With PBEsol+DMFT, we obtain for the point defect Si_{Ge} in trigonal Ga3Ge2NiSc3 (space group P31m, No. 157) (substitution level 1/6) a largest lasting moment of a d shell in the paramagnet of 0.084 μB and a largest instantaneous moment of a d shell of 1.001 μB.

Calculations on the point defect Hf_{Co} in tetragonal Co2Si2Zr (space group I4/mmm, No. 139) (substitution level 1/10) with r2SCAN+rVV10 yield a substitution energy of 2.16 eV.

With HISS, we obtain for Mg3Hg2Se5 (space group I-4m2) a mean electron effective mass of 0.17 m_e.

With PET-MAD-S 1.6 (machine-learned potential), we obtain for the point defect Zr_{Pb} in orthorhombic O2Pb (space group Pnma, No. 62) (substitution level 1/8) a substitution energy of -8.00 eV.